Computed values

Q: What does GGA-PBEsol give for interstitial N at the coincidence interface of NiAl(110) with N-terminated wurtzite AlN(000-1) (one solute atom per 0.93 nm², matched at 8:11 surface cells, rotated by 12.4°, AlN strained by 3.7% and -2.7%) (remark: the same calculation in r2SCAN missed its lab check; an idealized interface, with no sites tried inside the AlN; on the faces it's nearly two separate defects; the conductor would break within itself first; includes a transfer of charge that parted faces wouldn't have)?
A: The Rice-Wang change in the work of separation per solute atom (negative if embrittling) (solute on the AlN fracture surface) is 0.00 eV.

Q: What does r2SCAN meta-GGA give for an O atom (bonded to 2 In and 2 Zn; 3.00 Å from the defect) at interstitial H (charge -1; as H on metal; nearest metals Zn at 1.7 Å, Zn at 1.7 Å, Zn at 2.6 Å, Zn at 2.7 Å and Zn at 3.0 Å) in a-InGaZnO (In:Ga:Zn = 2:1:3) (remark: such values missed their lab check; a learned potential made the glass; usually not the lowest form at this charge; includes a lasting rearrangement of the glass)?
A: The quadrupole coupling C_Q of ¹⁷O is 2.25 MHz and the field-gradient asymmetry η is 0.70.